Computed values

Q: What does LDA give for 8H-ZnS (P6_3mc, No. 186)?
A: The calculated minimum direct band gap is 2.393 eV.
When ZnS (P63mc) is measured, the band gap is 3.83 eV (8H).

Q: What does PBEsol give for Co2GeS2Se (P2_1, No. 4) (remark: doubtful: the gap is so narrow that the bands may be crossed or inverted)?
A: The calculated energy band gap is 0.07 eV.